Relaxed structures from a DFT study of a Si vacancy near the interface of SiO2 on 4H-SiC(11-20)

They can include metastable forms and reference structures, such as a clean host or a free molecule. Learned potentials proposed many of the starting structures, and made any amorphous part.

A periodic cell (C160H8O114Si211, charge +1, net moment 1 μB), relaxed in HSE06:
493
Lattice="10.6618 10.0772 0 -10.6618 10.0772 0 0.455 0.5969 26.1351" pbc="T T T"
C -4.249 9.52 0.627
C 6.419 9.517 0.634
Si -7.863 10.229 0.638
Si 2.8 10.226 0.635
C -7.832 12.153 0.606
C -2.559 12.189 0.554
C 2.826 12.15 0.599
C 8.105 12.191 0.551
C -6.115 7.075 0.675
C 4.554 7.074 0.681
Si -4.321 7.62 0.68
Si 6.344 7.618 0.699
Si -2.546 10.285 0.736
Si 8.118 10.288 0.737
Si 4.57 15.264 0.743
Si 1.028 2.636 0.784
C 0.94 4.532 0.806
C -4.326 4.594 0.844
Si 4.577 5.186 0.757
Si -0.736 5.352 0.811
C -0.608 7.219 0.759
C -9.586 9.513 0.766
C 1.08 9.51 0.764
Si 1.022 12.709 0.781
Si -4.329 12.803 0.802
Si 6.331 12.802 0.788
C 0.933 14.606 0.804
Si -0.74 15.428 0.818
C -0.616 17.297 0.765
Si 1.178 7.667 0.908
C -4.321 14.672 0.877
Si 1.172 17.747 0.91
Si 0.126 0.173 2.236
Si -1.64 2.73 2.152
C -3.391 7.106 2.239
Si -1.612 7.768 2.249
C -6.99 9.616 2.21
C 3.675 9.613 2.211
C -1.647 9.654 2.247
Si -5.214 10.224 2.175
Si 0.126 10.243 2.235
Si 5.448 10.223 2.174
Si -6.962 12.743 2.205
Si 3.695 12.741 2.196
Si -1.642 12.801 2.155
C 0.121 2.057 2.277
C -1.631 4.62 2.293
C 3.692 4.55 2.276
Si -3.412 5.224 2.329
Si 1.919 5.16 2.312
C 7.273 7.106 2.269
Si -6.946 7.712 2.262
Si 3.722 7.711 2.266
C 9.014 9.659 2.251
C -5.199 12.113 2.287
C 0.118 12.127 2.274
C 5.459 12.11 2.274
C 3.68 14.625 2.26
C -1.635 14.693 2.3
Si 1.909 15.236 2.308
Si -1.615 17.85 2.255
C 1.99 7.03 2.392
Si -3.407 15.298 2.367
C 1.98 17.107 2.393
C -4.309 9.612 3.737
C 6.357 9.616 3.746
C -2.531 12.159 3.734
C 8.129 12.168 3.733
Si 1.016 2.68 3.806
C -4.321 4.572 3.83
C 1.033 4.561 3.844
Si -0.741 5.213 3.823
Si 4.589 5.195 3.815
C -6.057 7.097 3.789
C -0.736 7.111 3.797
C 4.619 7.097 3.798
Si -4.286 7.728 3.776
Si 1.046 7.716 3.838
Si 6.376 7.734 3.8
C -9.637 9.61 3.776
C 1.03 9.605 3.776
Si -7.862 10.244 3.758
Si 2.799 10.242 3.756
Si -2.538 10.266 3.77
Si 8.125 10.279 3.769
C -7.866 12.137 3.758
C 2.789 12.133 3.75
Si -4.309 12.754 3.809
Si 1.007 12.752 3.803
Si 6.346 12.763 3.791
C 1.009 14.634 3.836
Si -0.754 15.286 3.827
Si 4.567 15.276 3.797
C -0.751 17.191 3.807
Si 1.031 17.797 3.837
C -4.305 14.65 3.89
Si 0.131 0.173 5.311
C 0.124 2.06 5.334
Si -1.646 2.701 5.295
C -1.643 4.583 5.341
Si -3.421 5.209 5.343
C -3.407 7.101 5.317
Si -6.973 7.72 5.318
Si -1.635 7.728 5.322
Si 3.716 7.726 5.321
C -6.979 9.608 5.3
C -1.649 9.616 5.305
C 3.691 9.613 5.305
C 9.009 9.632 5.31
Si -5.201 10.236 5.293
Si 0.129 10.24 5.312
Si 5.455 10.259 5.283
C -5.198 12.131 5.335
C 0.122 12.13 5.332
C 5.454 12.144 5.324
Si -6.971 12.756 5.308
Si -1.65 12.756 5.299
Si 3.671 12.764 5.298
C -1.647 14.647 5.344
C 3.665 14.652 5.333
Si -1.64 17.822 5.325
C 3.73 4.573 5.362
Si 1.939 5.2 5.363
C 1.944 7.096 5.367
C 7.262 7.102 5.38
Si -3.404 15.271 5.429
Si 1.883 15.277 5.359
C 1.901 17.173 5.367
C -6.083 7.097 6.846
Si -4.306 7.719 6.845
C -4.315 9.603 6.834
C 6.352 9.65 6.844
Si -7.869 10.239 6.838
Si -2.538 10.23 6.841
Si 2.789 10.252 6.838
Si 8.127 10.282 6.834
C -7.873 12.132 6.837
C -2.539 12.117 6.837
C 2.78 12.145 6.837
C 8.12 12.16 6.84
Si 1.017 2.687 6.865
C -4.317 4.581 6.871
C 1.028 4.574 6.879
Si -0.747 5.21 6.865
Si 4.641 5.191 6.911
C -0.74 7.103 6.856
C 4.626 7.097 6.878
Si 1.033 7.727 6.874
Si 6.354 7.796 6.851
C -9.654 9.613 6.855
C 1.018 9.614 6.853
Si -4.305 12.734 6.877
Si 0.997 12.762 6.868
Si 6.34 12.777 6.856
C 0.964 14.653 6.897
Si -0.834 15.272 6.894
Si 4.567 15.284 6.859
C -0.803 17.18 6.878
Si 1.011 17.805 6.884
C -4.2 14.646 7.056
C 0.121 2.07 8.405
Si -1.651 2.703 8.384
C -1.641 4.584 8.392
C 3.692 4.564 8.389
Si -3.419 5.211 8.397
Si 1.923 5.205 8.404
C -3.411 7.1 8.379
C 1.931 7.102 8.399
Si -6.975 7.719 8.375
Si -1.635 7.722 8.386
Si 3.694 7.736 8.373
C -6.987 9.604 8.375
C -1.65 9.606 8.379
C 3.683 9.622 8.374
C 8.999 9.65 8.379
Si -5.208 10.225 8.374
Si 0.12 10.245 8.389
Si 5.444 10.28 8.374
Si 10.795 10.261 8.389
C -5.212 12.113 8.392
C 0.108 12.141 8.405
C 5.447 12.159 8.393
Si -6.983 12.748 8.373
Si -1.678 12.738 8.384
Si 3.664 12.772 8.374
C -1.861 14.646 8.392
C 3.668 14.656 8.39
C -3.42 14.818 8.398
Si 1.888 15.282 8.405
C 1.904 17.177 8.4
Si -1.633 17.875 8.39
C -4.196 14.64 9.74
Si 1.013 2.691 9.948
C -4.31 4.583 9.931
C 1.035 4.577 9.935
Si -0.741 5.21 9.919
Si 4.648 5.189 9.865
C -6.077 7.095 9.894
C -0.732 7.102 9.916
C 4.64 7.094 9.854
Si -4.299 7.72 9.911
Si 1.036 7.73 9.926
Si 6.374 7.792 9.886
C -9.661 9.62 9.925
C -4.32 9.605 9.912
C 1.011 9.621 9.924
C 6.349 9.649 9.898
Si -7.875 10.238 9.912
Si -2.542 10.227 9.915
Si 2.782 10.25 9.91
Si 8.123 10.281 9.922
C -7.88 12.129 9.896
C -2.545 12.115 9.922
C 2.773 12.141 9.898
C 8.114 12.16 9.921
Si -4.31 12.732 9.913
Si 0.993 12.766 9.945
Si 6.336 12.779 9.935
C 0.974 14.656 9.919
Si -0.825 15.273 9.89
Si 4.572 15.283 9.922
C -0.788 17.178 9.896
Si 1.017 17.809 9.918
C -1.627 4.583 11.447
C 3.74 4.564 11.414
C -3.38 7.103 11.435
C 1.953 7.104 11.438
C 7.291 7.103 11.365
Si -6.966 7.711 11.418
Si 3.726 7.716 11.407
C -6.989 9.6 11.445
C -1.655 9.614 11.447
C 3.683 9.604 11.436
C 9.004 9.631 11.441
Si -5.222 10.244 11.443
Si 5.435 10.267 11.448
Si -6.986 12.755 11.415
Si 3.656 12.762 11.427
C -1.631 14.647 11.441
C 3.675 14.643 11.447
Si -3.389 15.272 11.366
C 1.911 17.18 11.443
Si -1.611 17.825 11.448
C 0.108 2.084 11.504
Si -1.66 2.701 11.46
Si -3.407 5.21 11.46
Si 1.956 5.209 11.451
Si -1.608 7.731 11.453
Si 0.118 10.255 11.466
Si 10.781 10.265 11.469
C -5.216 12.139 11.461
C 0.106 12.154 11.505
C 5.437 12.152 11.471
Si -1.664 12.755 11.454
Si 1.901 15.286 11.459
C -6.018 7.036 12.886
C 4.66 7.037 12.869
Si -4.28 7.738 12.944
Si 6.383 7.744 12.91
C -7.924 12.116 12.892
C 2.73 12.111 12.902
C -4.275 14.651 12.934
Si -0.713 15.306 12.948
C -4.29 4.573 13.007
C 1.1 4.625 13.024
Si -0.7 5.234 12.954
Si 4.611 5.158 12.969
C -0.695 7.113 12.987
Si 1.087 7.743 12.997
C -4.36 9.628 12.974
C 1.003 9.618 12.993
C 6.307 9.632 12.96
Si -7.897 10.236 12.978
Si -2.58 10.223 12.976
Si 2.766 10.232 12.976
Si 8.083 10.236 12.976
C -2.58 12.12 12.981
C 8.082 12.13 12.985
Si -4.329 12.764 13.01
Si 6.326 12.77 13.029
C 1.075 14.698 13.034
Si 4.587 15.237 12.994
C -0.709 17.192 12.976
Si 1.072 17.825 13
C 0.997 19.701 12.996
Si 1.022 2.728 13.05
Si 1.012 12.799 13.055
Si -1.681 2.738 14.432
C 7.266 7.162 14.449
Si -6.804 7.688 14.385
Si 3.868 7.683 14.373
C 8.988 9.561 14.449
Si -7.087 12.677 14.412
Si 3.566 12.672 14.425
Si -1.687 12.807 14.426
C -1.627 14.687 14.447
Si -3.37 15.379 14.43
C -1.62 4.616 14.459
Si -3.376 5.305 14.483
C -3.398 7.164 14.488
C 2.089 7.208 14.513
Si -1.635 7.702 14.511
C -6.95 9.531 14.474
C 3.719 9.523 14.467
C -1.672 9.557 14.453
Si 0.037 10.217 14.496
Si 10.697 10.224 14.498
C -5.3 12.127 14.542
C 2.074 17.289 14.518
Si -1.64 17.783 14.499
C 0.065 2.045 14.579
C 3.736 4.502 14.556
Si 2.005 5.33 14.574
Si -5.217 10.227 14.562
Si 5.446 10.223 14.558
C 0.058 12.116 14.581
C 5.355 12.12 14.551
C 3.72 14.575 14.577
Si 1.989 15.407 14.583
H -2.162 9.931 15.359
H 8.496 9.932 15.355
H -7.784 12.17 15.61
H 2.874 12.157 15.622
O -5.9 7.274 15.715
O 4.771 7.264 15.701
O -4.231 5.007 15.84
O 0.969 5.061 15.795
O -0.953 6.926 15.83
O -7.606 9.484 15.779
O -4.461 9.473 15.812
O 0.57 9.464 15.84
O 3.068 9.476 15.774
O 6.21 9.463 15.798
O -5.193 12.768 15.843
O 5.472 12.768 15.846
O -4.228 15.08 15.782
O 0.951 15.141 15.802
O -0.969 17.002 15.819
O 0.559 19.544 15.843
Si -0.636 5.32 15.892
Si 6.304 7.82 15.941
Si 1.793 8.409 15.947
O -2.209 12.423 15.946
Si -0.654 15.395 15.887
O 0.34 2.441 15.965
Si -4.366 7.83 15.961
O 8.464 12.426 15.953
O 0.33 12.517 15.966
Si -5.667 14.358 15.961
Si 4.989 14.357 15.978
Si 1.783 18.491 15.951
Si -0.965 2.819 16.928
Si -0.98 12.893 16.924
O -1.046 4.437 17.195
O -1.069 14.512 17.189
O 1.671 7.625 17.339
O 1.661 17.703 17.341
O 4.388 4.608 17.404
O -3.729 7.503 17.418
O 6.95 7.494 17.395
O 4.364 14.676 17.415
O -0.957 2.093 18.332
O -0.976 12.166 18.327
Si 1.711 7.809 18.942
Si -3.512 8.121 18.915
Si 7.158 8.109 18.899
Si 1.711 17.885 18.944
O -2.076 8.876 18.982
O 8.591 8.871 18.975
Si -6.114 14.371 18.975
Si 4.541 14.373 18.985
O -4.823 9.041 19.149
O 5.841 9.021 19.131
O -7.384 8.077 19.229
O 3.274 8.081 19.235
O 0.596 8.917 19.333
O -6.693 12.921 19.289
O 3.958 12.927 19.307
O 0.601 18.997 19.338
O -4.556 14.403 19.37
O 6.101 14.402 19.369
O -6.916 10.465 19.629
O 3.768 10.469 19.623
O 3.737 5.358 19.85
O 1.388 6.486 19.825
O 1.388 16.562 19.827
Si -1.336 2.135 19.899
Si -6.266 9.038 19.867
Si 4.404 9.035 19.862
Si -1.341 12.209 19.897
O 3.742 15.444 19.861
Si -0.847 9.22 20
Si -0.846 19.297 19.999
O -3.474 7.075 20.136
O 7.198 7.064 20.122
O -2.888 12.556 20.135
O 7.778 12.563 20.125
O 1.714 1.985 20.274
Si -7.355 11.841 20.258
Si 3.308 11.833 20.266
O 1.713 12.042 20.282
O -0.986 10.754 20.442
O 9.671 10.753 20.441
Si 6.876 13.783 20.648
O -0.482 3.215 20.735
O -0.479 13.291 20.723
Si -3.785 13.783 20.651
Si 2.466 5.722 20.772
Si 2.463 15.796 20.776
Si 1 2.994 21.314
O -2.934 4.878 21.337
Si 0.999 13.062 21.31
O -2.926 14.953 21.337
O 1.765 4.411 21.381
O -0.939 8.438 21.401
O -6.085 8.661 21.425
O 4.591 8.664 21.421
O 1.768 14.477 21.374
O -0.937 18.517 21.402
Si -3.494 6.364 21.587
Si -3.487 16.44 21.579
O -6.932 11.886 21.813
O 3.73 11.871 21.82
O -4.832 13.317 21.763
O 5.831 13.304 21.759
O 3.023 6.621 22.003
O 3.013 16.693 22.012
O -5.01 6.38 22.166
O 5.659 6.381 22.156
Si -6.265 7.376 22.389
Si 4.406 7.379 22.384
O -2.558 7.023 22.726
Si -5.652 12.299 22.684
Si 5.011 12.292 22.686
O -2.555 17.1 22.721
O 1.022 2.336 22.802
Si -1.676 8.369 22.828
O 1.01 12.41 22.8
Si -1.674 18.445 22.828
O -4.761 11.014 23.022
O 5.903 11.011 23.033
O -2.67 9.591 23.161
O 7.993 9.587 23.165
O -6.278 7.885 23.92
O 4.394 7.882 23.919
O -0.536 8.283 23.983
Si -3.47 10.747 23.952
Si 7.197 10.743 23.959
O -2.584 12.106 23.974
O 8.086 12.101 23.975
O 4.539 13.001 24.048
O -0.537 18.358 23.986
O -0.616 3.775 24.087
O -6.119 12.998 24.053
O -0.626 13.852 24.087
Si 0.867 3.146 24.186
Si 0.856 13.221 24.184
O 2.231 4.031 24.38
O 2.221 14.105 24.375
O -3.064 4.556 24.473
O -3.075 14.635 24.495
Si -2.01 3.304 24.781
Si -2.017 13.381 24.788
Si 3.648 3.669 25.147
Si 3.64 13.746 25.14
Si -6.708 8.343 25.393
Si 3.963 8.34 25.393
Si -0.359 8.974 25.423
O -4.18 10.472 25.412
O 6.487 10.464 25.42
Si -0.363 19.05 25.426
Si -2.89 5.787 25.539
O -3.214 7.405 25.495
O 7.458 7.403 25.519
O -6.794 9.979 25.505
O 3.875 9.976 25.506
O 4.33 5.088 25.576
O 0.969 9.945 25.558
O -1.51 10.107 25.556
O 9.15 10.107 25.558
O 4.318 15.168 25.564
Si -2.888 15.861 25.564
O 0.964 20.023 25.561
O 0.774 2.452 25.653
O -1.283 5.642 25.718
O 2.478 7.736 25.731
O 0.765 12.528 25.65
O -1.281 15.714 25.723
O 2.469 17.815 25.732
H -4.652 12.972 25.773
H 6.015 12.962 25.757
H 1.919 5.529 26.071
H 1.91 15.604 26.069

A periodic cell (C160H8O114Si211, net moment 2 μB), relaxed in HSE06:
493
Lattice="10.6618 10.0772 0 -10.6618 10.0772 0 0.455 0.5969 26.1351" pbc="T T T"
C -4.25 9.522 0.632
C 6.417 9.513 0.634
Si -7.863 10.225 0.643
Si 2.798 10.224 0.638
C -7.831 12.15 0.609
C 2.823 12.149 0.601
C -2.557 12.193 0.569
C 8.104 12.186 0.551
C -6.116 7.074 0.675
C 4.552 7.071 0.677
Si -4.323 7.62 0.682
Si 6.345 7.614 0.696
Si -2.547 10.287 0.744
Si 8.118 10.28 0.743
Si 4.567 15.263 0.746
Si 1.027 2.63 0.787
C 0.937 4.527 0.802
C -4.33 4.592 0.843
Si 4.576 5.184 0.763
Si -0.74 5.349 0.81
C -0.614 7.219 0.757
C -9.584 9.507 0.771
C 1.076 9.51 0.765
Si 1.02 12.707 0.791
Si -4.329 12.803 0.818
Si 6.33 12.798 0.79
C 0.929 14.601 0.822
C -0.614 17.29 0.775
Si 1.174 7.666 0.906
C -4.323 14.67 0.893
Si -0.74 15.423 0.862
Si 1.173 17.74 0.918
Si 0.126 0.164 2.242
Si -1.642 2.722 2.155
C -3.394 7.106 2.238
Si -1.618 7.768 2.25
C -6.989 9.613 2.213
C 3.672 9.61 2.208
Si -5.215 10.226 2.185
Si 0.124 10.243 2.24
Si 5.447 10.218 2.177
Si -6.963 12.74 2.211
Si 3.695 12.739 2.2
Si -1.641 12.803 2.181
C 0.12 2.048 2.275
C 3.688 4.546 2.276
C -1.637 4.614 2.287
Si -3.414 5.22 2.329
Si 1.914 5.156 2.311
C 7.272 7.103 2.255
Si -6.945 7.708 2.267
Si 3.718 7.707 2.265
C -1.65 9.655 2.252
C 9.015 9.65 2.254
C -5.199 12.114 2.3
C 0.118 12.126 2.284
C 5.458 12.106 2.273
C 3.68 14.623 2.264
Si 1.907 15.232 2.324
Si -1.614 17.84 2.268
C 1.984 7.026 2.387
C -1.633 14.693 2.357
Si -3.409 15.3 2.386
C 1.983 17.102 2.398
C -4.307 9.62 3.746
C 6.355 9.609 3.739
C 8.131 12.157 3.731
Si 1.011 2.672 3.807
C -4.315 4.564 3.827
C 1.015 4.553 3.833
Si -0.751 5.205 3.819
Si 4.582 5.197 3.818
C -6.049 7.095 3.788
C -0.748 7.106 3.792
C 4.612 7.094 3.79
Si -4.284 7.732 3.78
Si 1.032 7.712 3.833
Si 6.379 7.726 3.789
C -9.635 9.602 3.78
C 1.026 9.602 3.774
Si -7.863 10.24 3.763
Si 2.798 10.239 3.757
Si -2.535 10.272 3.78
Si 8.125 10.264 3.776
C -7.868 12.131 3.758
C 2.792 12.13 3.752
C -2.526 12.167 3.755
Si 1.011 12.749 3.815
Si 6.35 12.75 3.794
Si -4.307 12.765 3.826
Si 4.577 15.271 3.798
C -0.745 17.184 3.819
Si 1.036 17.789 3.848
C 1.014 14.63 3.858
C -4.304 14.653 3.907
Si -0.75 15.286 3.905
Si 0.127 0.158 5.318
C 0.122 2.048 5.332
Si -1.649 2.682 5.299
C -1.646 4.57 5.337
C 3.685 4.569 5.339
Si -3.417 5.2 5.342
C -3.407 7.097 5.316
C 7.254 7.107 5.333
Si -6.961 7.721 5.319
Si -1.638 7.725 5.322
Si 3.688 7.719 5.311
C -6.972 9.613 5.303
C -1.647 9.615 5.309
C 3.685 9.605 5.295
C 9.01 9.615 5.314
Si 0.131 10.237 5.316
Si 5.461 10.229 5.294
Si -5.196 10.256 5.307
C 0.128 12.127 5.343
C 5.465 12.123 5.324
Si -6.98 12.76 5.31
Si -1.644 12.768 5.33
Si 3.689 12.752 5.299
C 3.69 14.643 5.331
Si -1.638 17.801 5.344
Si 1.909 5.194 5.351
C 1.916 7.088 5.352
C -5.193 12.164 5.359
Si 1.914 15.272 5.366
C 1.924 17.168 5.367
C -1.638 14.652 5.479
Si -3.407 15.302 5.452
C -6.071 7.093 6.845
C 4.56 7.1 6.842
Si -4.301 7.72 6.846
C -4.312 9.606 6.837
C 1.023 9.601 6.847
C 6.346 9.59 6.843
Si -7.871 10.239 6.842
Si -2.54 10.233 6.843
Si 2.797 10.237 6.836
Si 8.116 10.232 6.846
C -7.878 12.131 6.837
C -2.549 12.122 6.839
C 2.805 12.128 6.835
C 8.122 12.128 6.84
Si 1.007 2.673 6.867
C -4.301 4.566 6.869
C 1.012 4.562 6.875
Si -0.756 5.2 6.864
Si 4.56 5.216 6.879
C -0.749 7.095 6.854
Si 1.025 7.716 6.868
Si 6.335 7.697 6.855
C -9.649 9.603 6.856
Si 1.034 12.748 6.871
Si -4.302 12.808 6.907
Si 6.35 12.754 6.858
C 1.048 14.631 6.905
Si 4.592 15.276 6.856
C -0.749 17.167 6.874
Si 1.025 17.793 6.884
C -4.28 14.746 7.057
Si -0.718 15.266 7.066
C 0.111 2.043 8.405
Si -1.656 2.679 8.384
C -1.642 4.568 8.392
C 3.662 4.57 8.387
Si -3.412 5.201 8.396
Si 1.898 5.201 8.402
C 7.159 6.894 8.38
C -3.408 7.096 8.378
C 1.911 7.096 8.398
Si -6.96 7.721 8.374
Si -1.636 7.719 8.385
Si 3.68 7.727 8.373
C -6.978 9.61 8.374
C -1.643 9.607 8.374
C 3.679 9.61 8.374
C 8.975 9.569 8.38
Si -5.203 10.244 8.372
Si 0.138 10.225 8.386
Si 5.455 10.236 8.374
C -5.217 12.137 8.388
C 0.158 12.108 8.402
C 5.463 12.129 8.393
Si -1.613 12.718 8.35
Si -6.994 12.76 8.37
Si 3.692 12.754 8.373
C 3.72 14.642 8.391
Si 1.958 15.274 8.405
C -3.848 15.431 8.389
C 1.932 17.171 8.401
Si -1.68 17.731 8.388
Si 0.106 20.297 8.389
C -4.274 14.751 9.729
Si -0.686 15.316 9.749
Si 1.004 2.68 9.944
C -4.293 4.57 9.933
C 1.02 4.568 9.938
Si -0.75 5.202 9.919
Si 4.566 5.218 9.893
C -6.062 7.095 9.895
C -0.74 7.097 9.915
C 4.566 7.101 9.895
Si -4.291 7.726 9.907
Si 1.029 7.722 9.929
Si 6.342 7.702 9.899
C -9.651 9.619 9.924
C -4.313 9.616 9.902
C 1.016 9.61 9.928
C 6.341 9.596 9.901
Si -7.875 10.243 9.907
Si -2.54 10.246 9.899
Si 2.79 10.239 9.912
Si 8.112 10.234 9.91
C -7.884 12.133 9.893
C -2.542 12.148 9.885
C 2.797 12.129 9.898
C 8.116 12.131 9.921
Si -4.303 12.816 9.87
Si 1.028 12.758 9.938
Si 6.346 12.758 9.933
C 1.062 14.643 9.918
Si 4.6 15.278 9.924
C -0.732 17.196 9.91
Si 1.038 17.81 9.921
C -1.618 14.665 11.298
Si -3.39 15.312 11.335
C 3.697 4.565 11.435
C -3.378 7.105 11.434
C 7.284 7.119 11.414
Si -6.95 7.718 11.416
Si -1.61 7.736 11.447
Si 3.694 7.715 11.421
C -6.977 9.612 11.439
C -1.653 9.624 11.433
C 3.675 9.602 11.447
C 9.005 9.626 11.441
Si 5.44 10.243 11.441
Si -5.213 10.272 11.424
C -5.204 12.18 11.428
Si -6.992 12.764 11.409
Si -1.653 12.778 11.404
Si 3.674 12.755 11.426
C 1.938 17.182 11.444
Si -1.609 17.821 11.435
C 0.108 2.078 11.506
Si -1.662 2.687 11.456
C -1.628 4.575 11.45
Si -3.401 5.207 11.46
Si 1.928 5.208 11.464
C 1.925 7.099 11.454
Si 0.121 10.258 11.459
C 5.447 12.137 11.471
C 0.114 12.159 11.489
C 3.706 14.638 11.451
Si 1.942 15.288 11.455
Si 0.118 20.335 11.463
C -6.007 7.04 12.886
C 4.652 7.04 12.879
Si -4.276 7.749 12.937
Si 6.385 7.744 12.926
C -7.923 12.116 12.889
C -2.572 12.136 12.94
C 2.734 12.113 12.9
C -4.269 14.662 12.91
Si -0.704 15.315 12.869
Si 1.02 2.725 13.05
C -4.281 4.571 13.011
C 1.084 4.622 13.037
Si -0.71 5.233 12.958
Si 4.607 5.165 12.964
C -0.707 7.116 12.99
Si 1.073 7.745 13.001
C -4.356 9.644 12.96
C 0.999 9.622 12.993
C 6.305 9.632 12.97
Si -7.893 10.238 12.971
Si -2.576 10.237 12.957
Si 2.765 10.234 12.978
Si 8.083 10.23 12.971
C 8.084 12.126 12.989
Si -4.322 12.781 12.986
Si 1.017 12.804 13.039
Si 6.33 12.764 13.027
C 1.083 14.702 13.011
Si 4.602 15.239 12.993
C -0.702 17.193 12.963
Si 1.079 17.825 12.99
C 1.003 19.7 12.992
Si -1.681 2.736 14.432
Si -6.801 7.692 14.38
Si 3.865 7.684 14.38
C -1.676 9.568 14.442
C 8.992 9.557 14.443
Si -7.082 12.679 14.404
Si 3.568 12.676 14.42
Si -1.683 12.816 14.385
C -1.62 14.693 14.382
Si -3.369 15.385 14.406
C -1.624 4.617 14.466
Si -3.376 5.309 14.485
C -3.4 7.171 14.487
C 2.082 7.212 14.517
C 7.266 7.165 14.465
Si -1.641 7.71 14.508
C -6.945 9.534 14.467
C 3.716 9.526 14.473
Si -5.213 10.234 14.547
Si 0.034 10.223 14.488
Si 10.7 10.221 14.493
C -5.292 12.132 14.525
C 2.078 17.291 14.513
Si -1.638 17.78 14.484
C 0.065 2.043 14.58
C 3.738 4.503 14.556
Si 2.001 5.331 14.576
Si 5.446 10.223 14.56
C 0.057 12.121 14.564
C 5.355 12.122 14.552
C 3.723 14.579 14.571
Si 1.992 15.41 14.565
H -2.172 9.946 15.343
H 8.5 9.923 15.351
H -7.772 12.166 15.603
H 2.875 12.168 15.62
O -5.902 7.281 15.717
O 4.77 7.267 15.712
O -4.235 5.019 15.843
O 0.969 5.068 15.804
O -0.958 6.932 15.83
O -7.604 9.486 15.773
O -4.46 9.482 15.803
O 0.563 9.47 15.836
O 3.062 9.481 15.781
O 6.208 9.466 15.807
O -5.192 12.763 15.833
O 5.475 12.776 15.845
O -4.215 15.066 15.764
O 0.953 15.132 15.781
Si -0.652 15.394 15.838
O -0.96 17 15.801
O 0.561 19.546 15.843
Si -0.637 5.325 15.893
Si 6.305 7.822 15.946
Si 1.786 8.415 15.943
O -2.222 12.435 15.904
Si -5.657 14.356 15.949
Si 1.786 18.493 15.942
O 0.343 2.442 15.966
Si -4.369 7.838 15.954
O 8.466 12.427 15.957
O 0.317 12.516 15.955
Si 4.988 14.362 15.973
Si -0.962 2.823 16.926
Si -1.002 12.901 16.892
O -1.092 14.521 17.139
O -1.046 4.441 17.198
O 1.665 7.633 17.34
O 1.666 17.707 17.337
O 4.407 4.605 17.4
O -3.731 7.515 17.415
O 6.947 7.495 17.405
O 4.363 14.676 17.414
O -0.956 2.099 18.333
O -1.014 12.189 18.305
Si 1.712 7.814 18.94
Si -3.513 8.127 18.911
Si 7.16 8.113 18.903
Si 1.714 17.887 18.938
O -2.075 8.882 18.981
O 8.593 8.874 18.983
Si -6.106 14.373 18.97
Si 4.541 14.373 18.981
O 5.845 9.028 19.14
O -7.382 8.077 19.228
O 3.276 8.085 19.235
O -4.822 9.049 19.154
O 0.599 8.922 19.335
O -6.681 12.922 19.29
O 3.951 12.931 19.309
O 0.604 18.998 19.339
O -4.551 14.409 19.376
O 6.101 14.396 19.369
O -6.921 10.466 19.626
O 3.769 10.472 19.628
O 3.737 5.359 19.84
O 1.39 6.49 19.823
O 1.391 16.563 19.821
Si -1.333 2.139 19.899
Si -6.267 9.042 19.867
Si 4.405 9.039 19.864
Si -1.347 12.222 19.882
O 3.746 15.447 19.86
Si -0.846 9.23 19.996
Si -0.841 19.3 20.003
O -3.474 7.078 20.13
O 7.199 7.067 20.126
O -2.892 12.557 20.15
O 7.781 12.564 20.132
O 1.72 1.993 20.273
Si -7.35 11.845 20.258
Si 3.307 11.836 20.27
O 1.711 12.04 20.288
O -0.978 10.768 20.421
O 9.678 10.758 20.442
Si 6.876 13.784 20.65
O -0.479 3.219 20.735
O -0.477 13.302 20.702
Si -3.786 13.788 20.66
Si 2.47 5.724 20.767
Si 2.466 15.799 20.772
Si 1.004 2.999 21.314
O -2.936 4.884 21.334
Si 0.994 13.068 21.307
O -2.924 14.957 21.343
O 1.768 4.416 21.38
O -0.939 8.458 21.402
O -6.089 8.667 21.426
O 4.59 8.667 21.423
O 1.77 14.48 21.369
O -0.928 18.524 21.408
Si -3.494 6.371 21.582
Si -3.484 16.444 21.583
O -6.926 11.884 21.812
O 3.731 11.875 21.824
O -4.838 13.328 21.77
O 5.832 13.307 21.762
O 3.026 6.622 21.998
O 3.013 16.695 22.009
O -5.009 6.388 22.162
O 5.661 6.385 22.158
Si -6.267 7.381 22.39
Si 4.407 7.382 22.386
O -2.556 7.032 22.716
Si -5.65 12.302 22.689
Si 5.013 12.295 22.691
O -2.55 17.104 22.719
O 1.025 2.339 22.8
Si -1.677 8.379 22.829
O 0.996 12.423 22.799
Si -1.669 18.448 22.833
O -4.752 11.022 23.023
O 5.906 11.014 23.033
O -2.67 9.599 23.165
O 7.996 9.59 23.164
O -6.282 7.885 23.921
O 4.39 7.884 23.918
O -0.539 8.288 23.983
Si 7.2 10.744 23.962
Si -3.466 10.755 23.963
O -2.579 12.113 23.988
O 8.089 12.101 23.974
O -0.536 18.353 23.992
O -0.614 3.772 24.089
O -6.121 12.993 24.058
O 4.537 13.003 24.05
O -0.627 13.865 24.097
Si 0.87 3.145 24.189
Si 0.852 13.229 24.19
O 2.234 4.03 24.38
O 2.22 14.107 24.375
O -3.062 4.555 24.473
O -3.071 14.641 24.506
Si -2.008 3.302 24.787
Si -2.014 13.388 24.806
Si 3.637 13.745 25.146
Si 3.649 3.666 25.155
Si -6.711 8.34 25.398
Si 3.96 8.339 25.396
Si -0.364 8.976 25.427
O -4.182 10.476 25.417
O 6.487 10.465 25.419
Si -0.364 19.041 25.437
Si -2.893 5.786 25.541
O -3.216 7.405 25.494
O 7.457 7.397 25.513
O -6.796 9.977 25.506
O 3.871 9.975 25.504
O 4.335 5.085 25.577
O 0.964 9.948 25.558
O -1.515 10.11 25.561
O 9.147 10.098 25.561
O 4.314 15.168 25.565
Si -2.89 15.858 25.585
O 0.961 20.016 25.567
O 0.778 2.446 25.651
O -1.285 5.642 25.714
O 2.473 7.737 25.726
O 0.763 12.531 25.654
O 2.467 17.811 25.734
H -4.648 12.972 25.786
H 6.016 12.961 25.757
O -1.288 15.695 25.773
H 1.916 5.524 26.067
H 1.896 15.607 26.084
